Calculated properties

binary-encounter-Bethe (BEB) theory on Hartree-Fock orbitals with an ωB97M-V threshold gives gaseous Bi(vinyl)3 (name: trivinylbismuth) (remark: this method missed its lab check) a maximum total EI cross section of 19.6 Å². binary-encounter-Bethe (BEB) theory on Hartree-Fock orbitals with an ωB97M-V threshold predicts that gaseous ZnMe(Me-amd) (name: (N,N'-dimethylacetamidinato)(methyl)zinc) (remark: this method missed its lab check) has a maximum total EI cross section of 19.8 Å². binary-encounter-Bethe (BEB) theory on G0W0 levels//ωB97X-D3(BJ) gives gaseous ZnEt2(PMe3) (name: diethyl(trimethylphosphine)zinc) (remark: this method missed its lab check) a maximum total EI cross section of 28.6 Å². binary-encounter-Bethe (BEB) theory on G0W0 levels//ωB97X-D3(BJ) predicts that gaseous BMe(OH)2 (name: dihydroxy(methyl)borane) (remark: this method missed its lab check) has a maximum total EI cross section of 8.65 Å². binary-encounter-Bethe (BEB) theory on G0W0 levels//ωB97X-D3(BJ) gives gaseous HfH4 (name: hafnium tetrahydride) (remark: not checked against measurements) a maximum total EI cross section of 6.92 Å² and an electron energy at the ionization cross section maximum of 60 eV. binary-encounter-Bethe (BEB) theory on G0W0 levels//ωB97X-D3(BJ) gives gaseous HfCl3(NiPr2) (name: trichloro(diisopropylamido)hafnium) (remark: not checked against measurements) a maximum total EI cross section of 33.7 Å² and an electron energy at the ionization cross section maximum of 72 eV. binary-encounter-Bethe (BEB) theory on G0W0 levels//ωB97X-D3(BJ) predicts that gaseous WCp(CO)(NO) (name: carbonyl(cyclopentadienyl)(nitrosyl)tungsten) (remark: not checked against measurements; a ground state's spin is unsure) has a maximum total EI cross section of 24.8 Å² and an electron energy at the ionization cross section maximum of 75 eV. binary-encounter-Bethe (BEB) theory on Hartree-Fock orbitals with an ωB97M-V threshold predicts that gaseous Ca(OH)2 (name: dihydroxocalcium) (remark: this method missed its lab check) has a maximum total EI cross section of 7.29 Å². binary-encounter-Bethe (BEB) theory on G0W0 levels//ωB97X-D3(BJ) predicts that gaseous AlEt3 (name: triethylaluminium) (remark: this method missed its lab check) has a maximum total EI cross section of 22.2 Å². binary-encounter-Bethe (BEB) theory on G0W0 levels//ωB97X-D3(BJ) gives gaseous ZrCp2Me2 (name: bis(cyclopentadienyl)dimethylzirconium) (remark: not checked against measurements) a maximum total EI cross section of 36.7 Å² and an electron energy at the ionization cross section maximum of 70 eV. binary-encounter-Bethe (BEB) theory on G0W0 levels//ωB97X-D3(BJ) gives gaseous LuH (name: lutetium monohydride) (remark: not checked against measurements) a maximum total EI cross section of 6.45 Å² and an electron energy at the ionization cross section maximum of 56 eV. binary-encounter-Bethe (BEB) theory on G0W0 levels//ωB97X-D3(BJ) predicts that gaseous SnMe(OMe) (name: methoxo(methyl)tin) (remark: this method missed its lab check) has a maximum total EI cross section of 12.7 Å².